Computed values

Crystal, Case, Functional, Remark, Result
dissociation of gaseous Mo(C2H4)(CO) into Mo(CO) and C2H4, -, B2GP-PLYP-D3(BJ)//ωB97X-D3(BJ), not checked against measurements; a ground state's spin is unsure, bond cleavage energy at 0 K 1.68 eV
hexagonal GaN, "V_N-Mg_Ga complex, in its lowest form at each charge", r²SCAN, not checked against measurements, "relaxation volume for q = +2, E_F at the VBM 12.3 Å3; defect relaxation volume in charge state +2 at E_F = E_CBM 23.8 Å3; strain derivative of the defect formation energy, dE_f/dε, for biaxial tension in the (001) plane, q = +2, E_F at the VBM -303 meV/%; strain sensitivity of the defect formation energy under [100] uniaxial tensile stress, signed minimum over orientations (q = +2, Fermi level at VBM) -117 meV/%; formation energy change per unit tensile strain under [100] uniaxial stress, highest value over orientations, q = +2, E_F at the valence band maximum -95 meV/%"
InGaZnO4 with an amorphous structure, "O atom (bonded to 2 In and 2 Ga; 3.06 Å from the defect) at an O vacancy (charge 0; the missing O was bonded to 1 In, 1 Ga and 1 Zn; nearest metals In at 1.4 Å, Ga at 1.6 Å, Zn at 2.3 Å, Zn at 2.8 Å and Zn at 3.0 Å)", r²SCAN, not checked against measurements; a learned potential made the glass; with the core hole its sign may differ, "initial-state O 1s binding energy relative to the average for oxygen in the defect-free film 0.37 eV; O 1s binding energy shift in the initial-state approximation, relative to the same atom without the defect 0.03 eV"
"dimerized Ge(100) (2×1) fully covered by OH/H pairs, one per dimer, with the OH groups in line along one side of the row", "Cl atom (in Cl3Hf; bonded to Hf; one of 3 alike) of the adsorbed product of the step O-H* + HfCl4 → O-HfCl3* + HCl, coverage 0.78 per nm²", PBEsol ΔSCF on r2SCAN+rVV10 geometries, "its lab check passed, but had no case like this; the product may have lower forms", "Cl 2p3/2 core ionization energy (relative to the vacuum level of the surface with no adsorbate, calibrated using one experimental peak) 202.94 eV"